Calculated properties

Crystal, System, Theory, Remark, Result
elementary step CH3Cl* → CH3* + Cl* at the Al/Ru-terminated (110) surface of RuAl, -, harmonic transition-state theory on rev-vdW-DF2, this method missed its lab check on barriers, log10 k_fwd (s⁻¹) at 200 °C 6.3; log10 k_fwd (s⁻¹) at 300 °C 7.7; log10 k_fwd (s⁻¹) at 400 °C 8.6; base-10 logarithm of the per-site reverse rate constant in s⁻¹ at 300 °C and unit coverages -3.6; log10 of the reactive sticking probability at 300 °C -1.8
surface reaction Mo(NH3)(CO)5(ads) → Mo(NH2)(CO)5(ads) + H(ads) on the Mo/N-terminated (001) plane of β-Mo2N, -, harmonic transition-state theory on r2SCAN+rVV10//rev-vdW-DF2, "the same calculation in rev-vdW-DF2 missed its lab check on barriers; only an estimate, as no saddle converged", log10 k_fwd (s⁻¹) at 200 °C -11.1; log10 k_fwd (s⁻¹) at 300 °C -6.8; log10 k_fwd (s⁻¹) at 400 °C -3.9; base-10 logarithm of the per-site reverse rate constant in s⁻¹ at 300 °C and unit coverages -6.0
elementary step Rh(CF3C(O)CC(CF3)O)(CO)2* → Rh(CO)2* + CF3C(O)CC(CF3)O* over the Rh(100) slab, -, harmonic transition-state theory on r2SCAN+rVV10//rev-vdW-DF2, "the same calculation in rev-vdW-DF2 missed its lab check on barriers; only an estimate, as no saddle converged", log10 k_fwd (s⁻¹) at 200 °C 7.7; log10 k_fwd (s⁻¹) at 300 °C 8.6; log10 k_fwd (s⁻¹) at 400 °C 9.2; base-10 logarithm of the per-site reverse rate constant in s⁻¹ at 300 °C and unit coverages 4.1
reaction SiH3CH3* → CH3* + SiH3* on Ru/Si-terminated CsCl-type RuSi(110) precovered with 7.2 Cl per nm², 0.97 nm² surface supercell, harmonic transition-state theory on RPBE//rev-vdW-DF2, "the layer rearranges into a higher form than its reference, and a lower one may exist; the barrier may be too high, as the path starts above the reactants' lowest state; the surface itself rearranges; the reactant is unbound in this method, so this means little", log10 k_fwd (s⁻¹) at 200 °C -5.6; log10 k_fwd (s⁻¹) at 300 °C -2.4; log10 k_fwd (s⁻¹) at 400 °C -0.2
reaction Ru(acac)2(CO)2* → Ru(CH3C(O)CHC(CH2)O)(acac)(CO)2* + H* on Ru(10-15) precovered with 1.2 acac per nm², "1.69 nm² cell, acac: acetylacetonate", harmonic transition-state theory on rev-vdW-DF2, "this method missed its lab check on clean surfaces' barriers; may be too fast, as any rise to the separated fragments isn't counted", log10 k_fwd (s⁻¹) at 200 °C 11.6; log10 k_fwd (s⁻¹) at 300 °C 11.8; log10 k_fwd (s⁻¹) at 400 °C 11.9
Ir(acac)(CO)2* → Ir(CH3C(O)CC(CH3)O)(CO)2* + H* on Ir(111) with 7.4 preadsorbed O atoms per nm², "1.61 nm² cell, acac: acetylacetonate", harmonic transition-state theory on r2SCAN+rVV10//rev-vdW-DF2, "the same calculation in rev-vdW-DF2 missed its lab check on clean surfaces' barriers; the barrier may be far too high, as the path may not begin at the reactant's lowest pose; may be too fast, as any rise to the separated fragments isn't counted", log10 k_fwd (s⁻¹) at 200 °C -2.2; log10 k_fwd (s⁻¹) at 300 °C 0.3; log10 k_fwd (s⁻¹) at 400 °C 2.1
reaction Al(CH3)2* + CuCl* → Al(CH3)2Cl* + Cu* on Al/Cu-terminated η2-CuAl(001) (axes b < c < a), -, harmonic transition-state theory on RPBE//rev-vdW-DF2, -, "log10 of the forward rate constant in s⁻¹ at 200 °C, per site at unit coverages 10.0; log10 of the forward rate constant in s⁻¹ at 300 °C, per site at unit coverages 10.6; log10 of the forward rate constant in s⁻¹ at 400 °C, per site at unit coverages 10.9; base-10 logarithm of the per-site reverse rate constant in s⁻¹ at 300 °C and unit coverages 10.8"
the reaction MoF5* → MoF4* + F* on Si-terminated tetragonal MoSi2(112) precovered with 19.4 Mo per nm², 1.24 nm² cell, harmonic transition-state theory on r2SCAN+rVV10//rev-vdW-DF2, "the same calculation in rev-vdW-DF2 missed its lab check on clean surfaces' barriers; the surface itself rearranges; an adsorbed state may be short-lived; it may split as it lands; the barrier may be far too high, as the top wasn't joined to the reactant; no saddle, as the path falls straight to the products; may be too fast, as any rise to the separated fragments isn't counted; further bonds break past the saddle", log10 k_fwd (s⁻¹) at 200 °C 9.1; log10 k_fwd (s⁻¹) at 300 °C 9.8; log10 k_fwd (s⁻¹) at 400 °C 10.4
"SiFI3(ads) → SiFI2(ads) + I(ads) on clean Si-terminated ZrSi2(021), axes c < a < b", -, harmonic transition-state theory on rev-vdW-DF2, this method missed its lab check on barriers; the saddle is mainly another motion than the bond's breaking, log10 k_fwd (s⁻¹) at 200 °C 12.2; log10 k_fwd (s⁻¹) at 300 °C 12.2; log10 k_fwd (s⁻¹) at 400 °C 12.2; base-10 logarithm of the per-site reverse rate constant in s⁻¹ at 300 °C and unit coverages -2.7; log10 of the reactive sticking probability at 300 °C 0.0
dissociation of adsorbed SiBrI2 into SiI2* and Br* on Si-terminated Mo5Si3(110), -, harmonic transition-state theory on r2SCAN+rVV10//rev-vdW-DF2, the same calculation in rev-vdW-DF2 missed its lab check on barriers; further bonds break past the saddle, log10 k_fwd (s⁻¹) at 200 °C 11.0; log10 k_fwd (s⁻¹) at 300 °C 11.3; log10 k_fwd (s⁻¹) at 400 °C 11.6; base-10 logarithm of the per-site reverse rate constant in s⁻¹ at 300 °C and unit coverages 2.5
reaction MeCpH* → (MeCp)* + H* on Hf/N-terminated HfN(100), MeCpH: 1-methylcyclopentadiene, harmonic transition-state theory on optB88-vdW//rev-vdW-DF2, the same calculation in rev-vdW-DF2 missed its lab check on barriers, log10 k_fwd (s⁻¹) at 200 °C 7.8; log10 k_fwd (s⁻¹) at 300 °C 8.8; log10 k_fwd (s⁻¹) at 400 °C 9.6; base-10 logarithm of the per-site reverse rate constant in s⁻¹ at 300 °C and unit coverages 0.9; log10 of the reactive sticking probability at 300 °C 0.0
elementary step CH2OH* → HCHO* + H* on the Si-terminated (210) surface of HfSi (cell with b < c < a), -, harmonic transition-state theory on optB88-vdW//rev-vdW-DF2, the same calculation in rev-vdW-DF2 missed its lab check on barriers, log10 k_fwd (s⁻¹) at 200 °C 7.7; log10 k_fwd (s⁻¹) at 300 °C 8.6; log10 k_fwd (s⁻¹) at 400 °C 9.2; base-10 logarithm of the per-site reverse rate constant in s⁻¹ at 300 °C and unit coverages 0.9
the reaction BH2OC(CH3)(CHC(CH3)(O))* → acac* + BH2* on Mo(110), acac: acetylacetonate, harmonic transition-state theory on rev-vdW-DF2, "this method missed its lab check on barriers; a lower, chelated state may have been missed", log10 k_fwd (s⁻¹) at 200 °C 8.4; log10 k_fwd (s⁻¹) at 300 °C 9.4; log10 k_fwd (s⁻¹) at 400 °C 10.1
elementary step *SiH3Cl → *SiH3 + *Cl on Si-terminated C54-TiSi2(111) in the presence of 10.3 preadsorbed CH3 per nm², 1.36 nm² surface supercell, harmonic transition-state theory on optB88-vdW//rev-vdW-DF2, "the same calculation in rev-vdW-DF2 missed its lab check on clean surfaces' barriers; the surface itself rearranges; the layer rearranges into a lower form than its reference; the layer has a lower arrangement that the search missed; counts from the reactant's rearranged layer; the top may be too high, as its layer is in a higher form than the reactant's; may include a further rebuilding of the surface; the barrier may be too low, as DFT didn't follow the whole path", log10 k_fwd (s⁻¹) at 200 °C -17.7; log10 k_fwd (s⁻¹) at 300 °C -12.9; log10 k_fwd (s⁻¹) at 400 °C -9.5
the reaction CH3CH2CHC* → CH3CHCHC* + H* on Co/Si-terminated CoSi2(110), -, harmonic transition-state theory on r2SCAN+rVV10//rev-vdW-DF2, the same calculation in rev-vdW-DF2 missed its lab check on barriers, log10 k_fwd (s⁻¹) at 200 °C 6.2; log10 k_fwd (s⁻¹) at 300 °C 7.2; log10 k_fwd (s⁻¹) at 400 °C 7.9; base-10 logarithm of the per-site reverse rate constant in s⁻¹ at 300 °C and unit coverages 5.7
the reaction SiH2Cl2* → SiH2Cl* + Cl* on Si-terminated tetragonal WSi2(112) precovered with 12.9 O per nm², 1.24 nm² cell, harmonic transition-state theory on RPBE//rev-vdW-DF2, "the surface itself rearranges; the barrier may be too high, as the path starts above the reactants' lowest state; the layer rearranges into a higher form than its reference, and a lower one may exist; may include a further rebuilding of the surface; the reactant is unbound in this method, so this means little", log10 k_fwd (s⁻¹) at 200 °C -17.7; log10 k_fwd (s⁻¹) at 300 °C -12.5; log10 k_fwd (s⁻¹) at 400 °C -8.9
adsorbed HI splitting into H* and I* on the Al/Co-terminated CoAl (110) facet precovered with 3.3 I per nm², 0.91 nm² surface supercell, harmonic transition-state theory on r2SCAN+rVV10//rev-vdW-DF2, the same calculation in rev-vdW-DF2 missed its lab check on clean surfaces' barriers; the saddle is mainly another motion than the bond's breaking; the slab's lower magnetic state isn't used, log10 k_fwd (s⁻¹) at 200 °C 12.5; log10 k_fwd (s⁻¹) at 300 °C 12.5; log10 k_fwd (s⁻¹) at 400 °C 12.5; base-10 logarithm of the per-site reverse rate constant in s⁻¹ at 300 °C and unit coverages -11.4
reaction Ni(iPr-amd)2* → Ni(iPr-amd)* + iPr-amd* on Ni/Si-terminated NiSi(010) (axes b < a < c), "iPr-amd: N,N'-diisopropylacetamidinate", harmonic transition-state theory on RPBE//rev-vdW-DF2, "the surface itself rearranges; may include a sideways shift of the top layer, which this method favours", log10 k_fwd (s⁻¹) at 200 °C 2.6; log10 k_fwd (s⁻¹) at 300 °C 4.2; log10 k_fwd (s⁻¹) at 400 °C 5.3
reaction Si2Cl6* → SiCl2SiCl3* + Cl* on Si-terminated IrSi(011) (axes b < a < c) precovered with 10.2 P per nm², 1.57 nm² surface supercell, harmonic transition-state theory on r2SCAN+rVV10//rev-vdW-DF2, the same calculation in rev-vdW-DF2 missed its lab check on clean surfaces' barriers; the saddle has no imaginary mode on a rigid slab; DFT didn't follow the whole path, log10 k_fwd (s⁻¹) at 200 °C 4.8; log10 k_fwd (s⁻¹) at 300 °C 6.1; log10 k_fwd (s⁻¹) at 400 °C 7.1; log10 of the reactive sticking probability at 300 °C -6.1
Zr(CH3CH(CH2)CH3)I3* → ZrI3* + CH3CH(CH2)CH3* on the Al-terminated D0_23-ZrAl3(110) surface, -, harmonic transition-state theory on optB88-vdW//rev-vdW-DF2, "the same calculation in rev-vdW-DF2 missed its lab check on barriers; close to its periodic image, so may depend on the cell's size", log10 k_fwd (s⁻¹) at 200 °C 7.2; log10 k_fwd (s⁻¹) at 300 °C 8.2; log10 k_fwd (s⁻¹) at 400 °C 8.9; base-10 logarithm of the per-site reverse rate constant in s⁻¹ at 300 °C and unit coverages 8.2
the reaction Al(CH3CH(CH2)CH3)2(Cp)* → Al(CH3CH(CH2)CH3)2* + (Cp)* on Al-terminated Ni2Al3(10-11), -, harmonic transition-state theory on RPBE//rev-vdW-DF2, "an adsorbate's ring lies on the surface, and has nearly left its metal", log10 k_fwd (s⁻¹) at 200 °C 11.9; log10 k_fwd (s⁻¹) at 300 °C 12.1; log10 k_fwd (s⁻¹) at 400 °C 12.2
elementary step Si(CH3)2* → SiCH3* + CH3* over Al/Cu-terminated CuAl2(101) (θ phase), -, harmonic transition-state theory on RPBE//rev-vdW-DF2, -, log10 k_fwd (s⁻¹) at 200 °C 1.2; log10 k_fwd (s⁻¹) at 300 °C 3.0; log10 k_fwd (s⁻¹) at 400 °C 4.4; base-10 logarithm of the per-site reverse rate constant in s⁻¹ at 300 °C and unit coverages 3.1
reaction Ni(CH2CHCH2)(Cp)* → Ni(CH2CHCH)(Cp)* + H* on Al/Ni-terminated NiAl(110) precovered with 22.4 Ni per nm², 0.94 nm² surface supercell, harmonic transition-state theory on optB88-vdW//rev-vdW-DF2, "the same calculation in rev-vdW-DF2 missed its lab check on clean surfaces' barriers; the surface itself rearranges; the program warned about an electronic state; an adsorbate's ring lies on the surface, and has nearly left its metal; an adsorbed state may be short-lived; the layer rearranges into a higher form than its reference, and a lower one may exist; only an estimate, as no saddle converged; may be too fast, as any rise to the separated fragments isn't counted", log10 k_fwd (s⁻¹) at 200 °C 6.9; log10 k_fwd (s⁻¹) at 300 °C 7.9; log10 k_fwd (s⁻¹) at 400 °C 8.7
reaction Rh(CH2CHCH2)(CO)2* → Rh(CO)2* + CH2CHCH2* on Si-terminated MnP-type RhSi(011) (axes b < a < c) precovered with 7.6 I per nm², 1.58 nm² surface supercell, harmonic transition-state theory on optB88-vdW//rev-vdW-DF2, "the same calculation in rev-vdW-DF2 missed its lab check on clean surfaces' barriers; an adsorbed state may be short-lived; the surface itself rearranges; the layer rearranges into a higher form than its reference, and a lower one may exist; only an estimate, as no saddle converged; may be too fast, as any rise to the separated fragments isn't counted", log10 k_fwd (s⁻¹) at 200 °C -18.0; log10 k_fwd (s⁻¹) at 300 °C -13.1; log10 k_fwd (s⁻¹) at 400 °C -9.7
H–P bond scission of PH* to H* + P* over Pt(111), -, harmonic transition-state theory on RPBE//rev-vdW-DF2, the saddle is mainly another motion than the bond's breaking, log10 k_fwd (s⁻¹) at 200 °C 8.1; log10 k_fwd (s⁻¹) at 300 °C 9.0; log10 k_fwd (s⁻¹) at 400 °C 9.7; base-10 logarithm of the per-site reverse rate constant in s⁻¹ at 300 °C and unit coverages 4.3
"SiH4* → SiH3* + H* on NiSi2(111), Si-terminated, 7.8 CO nm⁻² precoverage", 1.15 nm² surface supercell, harmonic transition-state theory on optB88-vdW//rev-vdW-DF2, "the same calculation in rev-vdW-DF2 missed its lab check on clean surfaces' barriers; the surface itself rearranges; the layer rearranges into a lower form than its reference; an adsorbed state may be short-lived; the layer has a lower arrangement that the search missed; counts from the reactant's rearranged layer; the top may be too high, as its layer is in a higher form than the reactant's; the layer is metastable; only an estimate, as no saddle converged", log10 k_fwd (s⁻¹) at 200 °C 5.1; log10 k_fwd (s⁻¹) at 300 °C 6.3; log10 k_fwd (s⁻¹) at 400 °C 7.2
the reaction Ti(CH3CH(CH3)O)* → Ti* + CH3CH(CH3)O* on Si/Ti-terminated Ti5Si3(0001), -, harmonic transition-state theory on rev-vdW-DF2, this method missed its lab check on barriers; the program warned about an electronic state, log10 k_fwd (s⁻¹) at 200 °C 5.2; log10 k_fwd (s⁻¹) at 300 °C 6.5; log10 k_fwd (s⁻¹) at 400 °C 7.4; base-10 logarithm of the per-site reverse rate constant in s⁻¹ at 300 °C and unit coverages 2.2